First-principles data

Al3BN4, two-dimensional crystal; PBE+D3 (remark: doubtful: the cell and its end members may not have kept one structure); energy of mixing from BN and AlN as such sheets 197.5 meV/atom